Computed values

* InC in P63mc, on the lattice of InN: PBEsol near-Fermi-level density of states (DOS, window half-width ≈ 0.2 eV) 0.760 states/eV per atom, average electron speed at the Fermi level 4.470 10⁵ m/s
* Cu2MgSe2 in P-4m2, -0.5% [100] uniaxial strain: PBEsol cell volume per atom 19.1 Å^3/atom
* Ta2CaSrO6 in Imm2: SevenNet-l3i5 (machine-learned potential) (remark: without LO-TO splitting) highest-frequency Γ mode without LO–TO splitting 680 cm^-1
* Sc2O3 in Fdd2: HSEsol calculated minimum direct energy gap 4.589 eV [experimental value: Sc2O3 (bixbyite, Ia-3): band gap = 6.3 eV]
* In6P5As in P-4m2: LDA electron effective mass m* 0.03 m_e
* InGaAl2N4 in P-6m2: LDA electron effective mass m* 0.18 m_e
* Zn3S2Se in P3m1, P = 4 GPa: PBE calculated minimum direct energy gap 1.626 eV
* Sn3Se2O4 in C2: PBE ρ_calc 4.134 g/cm³, average nearest-neighbour interatomic distance 2.096 Å, unit-cell parameter a 6.118 Å, b lattice parameter 11.77 Å, unit cell dimension c 6.451 Å, lattice parameter β (conventional cell) 91.08 °
* rock-salt PbS, P = 1 GPa: GW (G₀W₀@PBE) calculated band gap 0.69 eV [experimental value: PbS (cubic, Fm-3m) at ambient pressure: band gap = 0.41 eV (298 K)]
* 1T-SnSe2, +1.5% equibiaxial strain in (0001): GW (G₀W₀@PBE) calculated minimum direct energy gap 0.861 eV [experimental value: unstrained SnSe2 (CdI2 type, P-3m1): smallest direct gap = 1.97 eV (single crystal, 77 K, allowed direct transitions, optical absorption edge)]
* Cs2CuAsBr6 in P4/mmm, at 6 GPa: PBEsol relative volume change -12.82 %
* RuRh in C2, +1% biaxial strain in the (010) plane, other dimensions held: LDA calculated band gap 0.00 eV
* NaKSe in F-43m: GW (G₀W₀@LDA) calculated band gap 3.37 eV
* moschelite (HgI), -0.75% [100] uniaxial strain: LAK electron effective mass m* 0.21 m_e
* HfNiSi in F-43m: LAK cell volume per atom 16.3 Å^3/atom
* TaVC2 in I4_1/amd, +2% [100] uniaxial strain: PBEsol cell volume per atom 10.1 Å^3/atom
* InGaS2, sheet, on the lattice of InGaSe2: r²SCAN (remark: without LO-TO splitting) highest-frequency Γ mode without LO–TO splitting 297 cm^-1
* NbLiO3 in R3m: GLLB-SC calculated minimum direct energy gap 5.905 eV [experimental value: NbLiO3 (R3c): smallest direct gap = 4.3 eV (single crystal, 298 K, direct transition)]
* B2NP in P3m1: PET-OMat-S (machine-learned potential) arithmetic mean of the Voigt and Reuss shear moduli 178.7 GPa, isotropic Young's modulus in the Voigt–Reuss–Hill (VRH) scheme 417.5 GPa, c11 423.6 GPa, c12 78.51 GPa, c13 75.19 GPa, c33 604.2 GPa
* Zr2Al4C5 in R-3m, -1.5% equibiaxial strain in (0001): r²SCAN near-Fermi-level density of states (DOS, window half-width ≈ 0.4 eV) 0.154 states/eV per atom, total energy per atom referenced to zero strain 8.422 meV atom⁻¹, average in-plane normal stress (+ tensile, − compressive) -7.684 GPa
* MoW3S8 in P-6m2, +1.2% [0001] uniaxial strain: PBE+D3(BJ) unit-cell parameter a 3.152 Å, unit cell dimension c 24.52 Å, ρ_calc 7.115 g/cm³, average nearest-neighbour interatomic distance 2.406 Å, minimum distance from W to its nearest neighbors 2.408 Å, maximum first-shell bond length around tungsten 2.408 Å
* TiNb3Ta2C6 in Pm, -2.4% [010] uniaxial strain: LDA near-Fermi-level density of states (DOS, window half-width ≈ 0.4 eV) 0.339 states/eV per atom
* tetragonal perovskite TiBaO3: HSE06 calculated band gap 3.29 eV [experimental value: band gap = 3.3 eV (n-type)]
* InBa2PO6 in P4/mmm: r²SCAN cell volume per atom 13.2 Å^3/atom
* InGaNAs in P3m1: PET-MAD-S 1.6 (machine-learned potential) cell volume per atom 19.0 Å^3/atom
* TiZrSi2 in Pmn2_1, +2% biaxial (010) strain at constant perpendicular cell length: optB88-vdW near-Fermi-level density of states (DOS, window half-width ≈ 0.2 eV) 0.317 states/eV per atom
* FeLi2S3 in Cm: PBEsol cell volume per atom 18.3 Å^3/atom
* CrS2 in Fd-3m, antiferromagnetic order between adjacent (001) planes: PBEsol near-Fermi-level density of states (DOS, window half-width ≈ 0.4 eV) 0.714 states/eV per atom, maximum atom-resolved spin moment 2.031 μ_B, total energy with respect to the ferromagnetically initialized calculation -3.28 meV per Cr atom
* Pd8GeSi7 in Pm: PBE calculated band gap 0.00 eV
* CuAuTe in Cmcm: PET-OMat-S (machine-learned potential) ΔE_f 0.06 eV per atom
* Al8In2P5Sb5 in Cm, +4.5% [010] uniaxial strain: PET-OMAD-S (machine-learned potential) total energy per atom referenced to zero strain 11.02 meV atom⁻¹, σ (uniaxial, tension positive) 3.126 GPa
* HgZnTe2 in P2: PBEsol ρ_calc 7.844 g/cm³, average nearest-neighbour interatomic distance 2.675 Å, unit-cell parameter a 7.635 Å, b lattice parameter 4.391 Å, unit cell dimension c 9.874 Å, lattice parameter β (conventional cell) 90.28 °